In2GaAlN4 (P3m1), (11-20) face, d_slab = 6.7 Å by TPSS -> electron affinity 4.36 eV
Na2HF (P4/mmm), (110) surface, 4.7 Å film by GGA-PBEsol -> electron affinity 0.72 eV
Sb3GaSe4Te2 (Cm), nanosheet, layer count 1 by rev-vdW-DF2 (remark: doubtful) -> electron affinity 4.92 eV
Rb2S, (111) film, about 9 Å thick, with Na for the outermost Rb by PBEsol+SOC -> electron affinity 2.53 eV
TiO2 (Pnma), (001) face, d_slab = 13.5 Å by GGA-PBEsol -> electron affinity 3.97 eV [experiment: TiO2 (phase not stated): electron affinity 3.9 eV]
InGaAlAs3 (P3m1), (11-20) face, d_slab = 4.1 Å by GGA-PBE -> electron affinity 3.47 eV
Ta2O5 (Cmmm), (010) face, d_slab = 13.0 Å by GGA-PBEsol -> electron affinity 4.75 eV [experiment: Ta2O5 (phase not stated): electron affinity 3.3 eV]
CdSiAs2, thin (11-20)-oriented layer, around 8 Å in thickness, indices relative to the ordered structure's axes, outermost As exchanged for Sb by PW91 -> electron affinity 4.34 eV
BiSbSeTe2, neutral tellurium vacancy (next to 1 Bi and 2 Sb) in a sheet, cell size N_atoms = 20 by PBE0@PBE -> electron affinity 3.88 eV
Al2NP (P3m1), (11-20) face, d_slab = 5.2 Å by GGA-PBEsol -> electron affinity 4.05 eV
WMoSe4 (Pmmn), nanosheet, 2-layer slab by PBE+D3(BJ) -> electron affinity 3.85 eV
Y2Sc3N5 (Immm), (010) face, d_slab = 4.7 Å by GGA-PBE -> electron affinity 2.52 eV